Calculated properties

According to LAK on r2SCAN geometries, an O atom (bonded to 2 In and 1 Ga at 1.83 to 2.15 Å) in InGaZnO4 in a low-density amorphous state at 5.24 g/cm³ (defect-free, melt-quenched sample 1) (remark: such values missed their lab check; a learned potential made the glass) has a C_Q (e²qQ/h) of ¹⁷O of 4.54 MHz. According to LAK on r2SCAN geometries, an O atom (bonded to 3 In and 1 Zn; 2.81 Å from the defect) at an O vacancy holding one H (charge +1; as H on metal; the missing O was bonded to 2 In, 1 Ga and 1 Zn; nearest metals Ga at 2.0 Å, In at 2.3 Å, In at 2.5 Å, Zn at 2.5 Å and In at 3.4 Å) in a-In–Ga–Zn–O with cation ratio In:Ga:Zn = 5:1:3 (remark: such values missed their lab check; a learned potential made the glass) has a C_Q (e²qQ/h) of ¹⁷O of -3.24 MHz. According to HSE06 on r2SCAN geometries, an O atom (bonded to 2 Ga and 1 Zn; 3.07 Å from the defect) at an O vacancy holding one H (charge -1; as H on metal; the missing O was bonded to 3 Ga; nearest metals Ga at 1.8 Å, Ga at 2.2 Å, Ga at 2.4 Å, Ga at 2.8 Å and Zn at 3.2 Å) in a-In–Ga–Zn–O with cation ratio In:Ga:Zn = 1:4:1 (remark: such values missed their lab check; a learned potential made the glass; it may ionize in a larger cell; metals trap two of the electrons, and in HSE06 such forms are almost never as stable as charge +1) has a C_Q (e²qQ/h) of ¹⁷O of 5.21 MHz. At the r²SCAN level, an O atom (bonded to 3 In and 1 Ga; 3.49 Å from the defect) at interstitial H (charge +1; as a hydroxyl; nearest metals In at 2.4 Å, In at 2.6 Å, Ga at 2.6 Å, Ga at 2.6 Å and Zn at 2.7 Å) in a-In–Ga–Zn–O with cation ratio In:Ga:Zn = 3:2:1 (remark: such values missed their lab check; a learned potential made the glass; the sign means little, as η is near 1) shows a C_Q (e²qQ/h) of ¹⁷O of 1.73 MHz and an asymmetry ηQ of the quadrupole coupling tensor of 0.99. At the r2SCAN with semicore states level, an O atom (bonded to 2 In and 1 Zn at 1.92 to 2.16 Å) in a-In–Ga–Zn–O with cation ratio In:Ga:Zn = 4:2:3 (defect-free, melt-quenched sample 6) (remark: such values missed their lab check; a learned potential made the glass) shows a C_Q (e²qQ/h) of ¹⁷O of 5.03 MHz. According to HSE06 on r2SCAN geometries, an O atom (bonded to 3 In; 3.84 Å from the defect) at interstitial H (charge -1; as a hydroxyl; nearest metals In at 2.5 Å, In at 2.6 Å, In at 2.8 Å, In at 2.8 Å and Zn at 3.4 Å) in a-In–Ga–Zn–O with cation ratio In:Ga:Zn = 10:1:1 (remark: such values missed their lab check; a learned potential made the glass; it may ionize in a larger cell; metals trap two of the electrons, and in HSE06 such forms are almost never as stable as charge +1) has a C_Q (e²qQ/h) of ¹⁷O of 4.95 MHz. At the r2SCAN with semicore states level, an O atom (bonded to 2 In and 1 Ga at 1.82 to 2.15 Å) in amorphous In-Ga-Zn oxide (In:Ga:Zn = 3:1:2) (defect-free, quenched sample 3) (remark: such values missed their lab check; a learned potential made the glass) shows a C_Q (e²qQ/h) of ¹⁷O of 4.41 MHz. At the r²SCAN level, an O atom (bonded to 1 Ga and 3 Zn at 1.87 to 2.03 Å) in amorphous In-Ga-Zn oxide (In:Ga:Zn = 1:3:6) (defect-free, quenched sample 4) (remark: such values missed their lab check; a learned potential made the glass) shows a C_Q (e²qQ/h) of ¹⁷O of -1.28 MHz and an asymmetry ηQ of the quadrupole coupling tensor of 0.29. At the HSE06 on r2SCAN geometries level, an O atom (bonded to 2 Ga and 2 Zn; 3.09 Å from the defect) at interstitial H (charge -1; as a hydroxyl; nearest metals Zn at 2.4 Å, Zn at 2.5 Å, Ga at 2.5 Å, Ga at 2.8 Å and In at 3.2 Å) in a-In–Ga–Zn–O with cation ratio In:Ga:Zn = 1:1:4 (remark: such values missed their lab check; a learned potential made the glass; it may ionize in a larger cell; metals trap two of the electrons, and in HSE06 such forms are almost never as stable as charge +1; includes a lasting rearrangement of the glass) shows a C_Q (e²qQ/h) of ¹⁷O of 4.79 MHz. At the LAK on r2SCAN geometries level, an O atom (bonded to 3 In and 1 Ga; 3.37 Å from the defect) at an O vacancy (charge +2; the missing O was bonded to 3 In and 1 Zn; nearest metals In at 2.4 Å, In at 2.4 Å, In at 2.5 Å, Zn at 2.5 Å and Zn at 3.2 Å) in amorphous In-Ga-Zn oxide (In:Ga:Zn = 4:1:1) (remark: such values missed their lab check; a learned potential made the glass) shows a C_Q (e²qQ/h) of ¹⁷O of 2.28 MHz. According to r²SCAN, an O atom (bonded to 2 In, 1 Ga and 1 Zn at 1.99 to 2.18 Å) in a-In–Ga–Zn–O with cation ratio In:Ga:Zn = 1:3:2 (defect-free, melt-quenched sample 3) (remark: such values missed their lab check; a learned potential made the glass) has a C_Q (e²qQ/h) of ¹⁷O of -2.54 MHz and an asymmetry ηQ of the quadrupole coupling tensor of 0.12. At the LAK on r2SCAN geometries level, an O atom (bonded to 1 In, 1 Ga and 1 Zn at 1.83 to 2.14 Å) in amorphous In-Ga-Zn oxide (In:Ga:Zn = 1:1:2) (defect-free, quenched sample 5) (remark: such values missed their lab check; a learned potential made the glass) shows a C_Q (e²qQ/h) of ¹⁷O of 4.92 MHz. According to r2SCAN with semicore states, an O atom (bonded to 3 Ga at 1.84 to 1.97 Å) in In-Ga-O in the amorphous phase (In:Ga at. ratio 1:5) (defect-free, melt-quenched sample 1) (remark: such values missed their lab check; a learned potential made the glass) has a C_Q (e²qQ/h) of ¹⁷O of 4.74 MHz. According to LAK on r2SCAN geometries, an O atom (bonded to 2 In and 1 Ga at 1.79 to 2.24 Å) in amorphous In-Ga-Zn oxide (In:Ga:Zn = 2:2:1) (defect-free, quenched sample 3) (remark: such values missed their lab check; a learned potential made the glass) has a C_Q (e²qQ/h) of ¹⁷O of 4.74 MHz. At the LAK on r2SCAN geometries level, an O atom (bonded to 4 Zn; 3.81 Å from the defect) at interstitial H (charge -1; as H on metal; nearest metals Zn at 1.6 Å, Zn at 1.8 Å, Zn at 2.6 Å, Ga at 2.9 Å and Zn at 3.2 Å) in Ga-Zn-O in the amorphous phase (Ga:Zn at. ratio 1:5) (remark: such values missed their lab check; a learned potential made the glass; usually not the lowest form at this charge) shows a C_Q (e²qQ/h) of ¹⁷O of 2.61 MHz. At the r²SCAN level, an O atom (bonded to 2 Ga and 1 Zn; 3.92 Å from the defect) at interstitial H (charge +1; as a hydroxyl; nearest metals Zn at 2.2 Å, Zn at 2.4 Å, Zn at 2.5 Å, Ga at 2.7 Å and Zn at 2.9 Å) in Ga-Zn-O in the amorphous phase (Ga:Zn at. ratio 2:1) (remark: such values missed their lab check; a learned potential made the glass) shows a C_Q (e²qQ/h) of ¹⁷O of 4.85 MHz and an asymmetry ηQ of the quadrupole coupling tensor of 0.83. At the HSE06 on r2SCAN geometries level, an O atom (bonded to 3 In and 1 Ga; 2.72 Å from the defect) at an O vacancy (charge 0; the missing O was bonded to 1 In and 2 Ga; nearest metals Ga at 1.6 Å, Ga at 1.6 Å, In at 2.1 Å, Zn at 3.2 Å and In at 3.2 Å) in a-In–Ga–Zn–O with cation ratio In:Ga:Zn = 2:1:1 (remark: such values missed their lab check; a learned potential made the glass) shows a C_Q (e²qQ/h) of ¹⁷O of -2.61 MHz. According to r²SCAN, an O atom (bonded to 3 In; to 4 In without the defect; 3.57 Å from the defect) at interstitial H (charge +1; as a hydroxyl; nearest metals In at 2.6 Å, In at 2.6 Å, In at 2.7 Å, In at 2.8 Å and In at 2.8 Å) in In-Zn-O in the amorphous phase (In:Zn at. ratio 1:1) (remark: such values missed their lab check; a learned potential made the glass; includes a lasting rearrangement of the glass) has a C_Q (e²qQ/h) of ¹⁷O of 5.01 MHz and an asymmetry ηQ of the quadrupole coupling tensor of 0.71. According to r²SCAN, an O atom (bonded to 3 In and 1 Zn at 1.93 to 2.41 Å) in a-In–Ga–Zn–O with cation ratio In:Ga:Zn = 5:1:6 (defect-free, melt-quenched sample 4) (remark: such values missed their lab check; a learned potential made the glass; the sign means little, as η is near 1) has a C_Q (e²qQ/h) of ¹⁷O of -2.27 MHz and an asymmetry ηQ of the quadrupole coupling tensor of 0.92. At the r²SCAN level, an O atom (bonded to 1 Ga and 3 Zn at 1.86 to 2.19 Å) in Ga-Zn-O in the amorphous phase (Ga:Zn at. ratio 1:1) (defect-free, melt-quenched sample 2) (remark: such values missed their lab check; a learned potential made the glass) shows a C_Q (e²qQ/h) of ¹⁷O of 2.87 MHz and an asymmetry ηQ of the quadrupole coupling tensor of 0.67. According to r²SCAN, an O atom (bonded to 4 Ga; to 3 Ga without the defect; 3.77 Å from the defect) at an O vacancy holding one H (charge -1; as H on metal; the missing O was bonded to 4 Ga; nearest metals Ga at 1.2 Å, Ga at 1.5 Å, Ga at 3.2 Å, Ga at 3.4 Å and Ga at 3.4 Å) in amorphous Ga2O3 (a-Ga2O3) (remark: such values missed their lab check; a learned potential made the glass; metals trap two of the electrons, and in HSE06 such forms are almost never as stable as charge +1) has a C_Q (e²qQ/h) of ¹⁷O of 2.75 MHz and an asymmetry ηQ of the quadrupole coupling tensor of 0.23. According to HSE06 on r2SCAN geometries, an O atom (bonded to 1 In, 1 Ga and 2 Zn at 1.90 to 2.12 Å) in amorphous In-Ga-Zn oxide (In:Ga:Zn = 2:1:3) (defect-free, quenched sample 2) (remark: such values missed their lab check; a learned potential made the glass) has a C_Q (e²qQ/h) of ¹⁷O of -3.40 MHz. According to HSE06 on r2SCAN geometries, an O atom (bonded to 2 In and 1 Zn; 3.85 Å from the defect) at an O vacancy (charge +2; the missing O was bonded to 2 In and 2 Zn; nearest metals In at 2.0 Å, Zn at 2.3 Å, Zn at 2.3 Å, In at 3.0 Å and Zn at 3.4 Å) in a-In–Ga–Zn–O with cation ratio In:Ga:Zn = 3:1:1 (remark: such values missed their lab check; a learned potential made the glass; includes a lasting rearrangement of the glass) has a C_Q (e²qQ/h) of ¹⁷O of 2.69 MHz. At the LAK on r2SCAN geometries level, an O atom (bonded to 2 In and 2 Zn; 3.05 Å from the defect) at an O vacancy holding two H (charge +2; as one H on metal and a hydroxyl; the missing O was bonded to 1 In and 3 Zn; nearest metals Zn at 2.0 Å, Zn at 2.3 Å, Zn at 2.4 Å, In at 2.4 Å and Zn at 3.2 Å) in amorphous In-Zn oxide (In:Zn = 1:3) (remark: such values missed their lab check; a learned potential made the glass) shows a C_Q (e²qQ/h) of ¹⁷O of 1.38 MHz.